First-principles data

Task: estimate the DFT-LDA result for Ga2AlN3 (P63mc).
Answer: formation enthalpy -1.08 eV per atom

Q: What does optB88-vdW give for GeSiO4 (I-4) (-3% biaxial strain in the (001) plane)?
A: The theoretical direct band gap is 4.681 eV.